aqueous In–O cleavage intermediate of InF₂(H₂O)-OIn(OH)₂(H₂O) (cluster model for In₂O₃) with H₃PO₄ as the attacking reagent, 3 further explicit waters, etchant at 1 mol/L, a path on which the metal first binds the new group; at this point: with the bond whole and a new group other than water on the metal by B3LYP-D4/C-PCM → d(In–O) for the bond to the leaving group 2.158 Å